DFT results

N at the asymmetric 52.2° grain boundary (3 -4 0)/(2 -11 10) (Σ75) in fcc Cu, lowest arrangement found, 4.17 solute atoms per nm²; DFT (PBEsol) (remark: not checked against measurements; the solute changed the boundary's structure); average E_seg per solute atom with respect to the preferred site in bulk Cu, negative if bound -0.77 eV